DFT results

CsHgScTe3 (Cmcm), temperature: 300, bands: hse06, carriers: holes, doping: 19 by perturbation theory (r2SCAN) -> electronic permittivity, as AMSET was given it 7.7